Sr3CaIr2O9 (P21/c), (101) surface, ending in O over Sr3O by DFT (r2SCAN) -> WF 3.02 eV
orthorhombic GaY₃S₆ (Cmc2₁), (110) slab, top layer S, then Y by DFT (r2SCAN) -> directionally averaged tensile surface stress 0.5 N/m
monoclinic GaAlO3 (C2/m), Cr on Ga's site by r²SCAN with HSE06 band edges -> (0/-1) charge transition level above the VBM 4.60 eV, (0/-1) charge transition level below the CBM 0.54 eV
orthorhombic ordered Sn₀.₅Ge₀.₅O₂ (Cmmm) by r²SCAN with HSE06 band edges -> p-type pinning energy E_pin(p) − E_VBM 0.93 eV, EC − EF at the n-type dopability limit -1.80 eV
rhombohedral In₄HgAs₄Se (R3m) by r²SCAN+rVV10 with HSE06 band edges -> p-type pinning energy E_pin(p) − E_VBM 0.70 eV, EC − EF at the n-type dopability limit -0.66 eV
orthorhombic Ga₂S₃ (Imm2), missing S atom, Wyckoff site 2a, x = 0, y = 0, z = 0.24 by DD-RSH-CAM (remark: further charges may be stable) -> (+2/0) charge transition level above the VBM 0.47 eV, (+2/0) charge transition level below the CBM 2.68 eV, (0/-2) charge transition level above the VBM 2.58 eV, (0/-2) charge transition level below the CBM 0.56 eV
mullite-type Mn₂YO₅, (100) slab, top layer O, then O and Y and, on the other side, top layer 2 O, then Y by r²SCAN+U -> averaged surface energy E_surf 1.22 J/m², directionally averaged mean tensile surface stress f -1.3 N/m
BiMgO3 (R3), (0001) surface, ending in Bi over 3 O by DFT (r2SCAN) -> averaged surface energy E_surf 0.54 J/m², directionally averaged mean tensile surface stress f 3.0 N/m